Calculated properties

| Compound | Symmetry | Functional | Result |
|---|---|---|---|
| Sc5Se2 | C2/c | r2SCAN meta-GGA | bulk resistivity times mean free path along the axis where the product is largest 40.1 ×10⁻¹⁶ Ω m² |
| HfPt6Cu5 | Cmmm | r2SCAN meta-GGA | bulk resistivity times mean free path along the axis where the product is largest 14.5 ×10⁻¹⁶ Ω m² |
| Ti4Co5Zn | P4/mmm | r2SCAN meta-GGA | bulk resistivity times mean free path along the axis where the product is largest 269 ×10⁻¹⁶ Ω m² |
| ZrNi3Si2 | P6/mmm | r2SCAN meta-GGA | bulk resistivity times mean free path along the axis where the product is largest 28.8 ×10⁻¹⁶ Ω m²; transport spin polarization -14 % |
| TaNb3W2Mo6 | Immm | r2SCAN meta-GGA | bulk resistivity times mean free path along the axis where the product is largest 10.6 ×10⁻¹⁶ Ω m² |
| Sc6P3TeS2 | C2/m | r2SCAN meta-GGA | bulk resistivity times mean free path along the axis where the product is largest 29.1 ×10⁻¹⁶ Ω m² |
| V2WMn3 | P4/mmm | r2SCAN meta-GGA | bulk resistivity times mean free path along the axis where the product is largest 11.8 ×10⁻¹⁶ Ω m²; transport spin polarization 16 % |
| VRu2Rh | P4/mmm | r2SCAN meta-GGA | bulk resistivity times mean free path along the axis where the product is largest 5.73 ×10⁻¹⁶ Ω m² |
| ScAuGe | P-62m | r2SCAN meta-GGA | bulk resistivity times mean free path along the axis where the product is largest 158 ×10⁻¹⁶ Ω m² |
| Cr2NiRh | Pmmn | r2SCAN meta-GGA | bulk resistivity times mean free path along the axis where the product is largest 15.1 ×10⁻¹⁶ Ω m² |
| Ca6Si5N2 | Pmmn | r2SCAN meta-GGA | bulk resistivity times mean free path along the axis where the product is largest 949 ×10⁻¹⁶ Ω m² |
| Mn7GaN2 | P4/mmm | r2SCAN meta-GGA | bulk resistivity times mean free path along the axis where the product is largest 38.3 ×10⁻¹⁶ Ω m²; transport spin polarization 19 % |
| MnPt5Zn4 | P4/mmm | r2SCAN meta-GGA | bulk resistivity times mean free path along the axis where the product is largest 17.6 ×10⁻¹⁶ Ω m² |
| Zr5AgPb3 | P63/mcm | r2SCAN meta-GGA | bulk resistivity times mean free path along the axis where the product is largest 42.6 ×10⁻¹⁶ Ω m² |
| Sr2Mg2Al15 | R-3m | r2SCAN meta-GGA | bulk resistivity times mean free path along the axis where the product is largest 16.2 ×10⁻¹⁶ Ω m² |
| CuAsSe2 | Cm | r2SCAN+rVV10 | bulk resistivity times mean free path along the axis where the product is largest 653 ×10⁻¹⁶ Ω m² |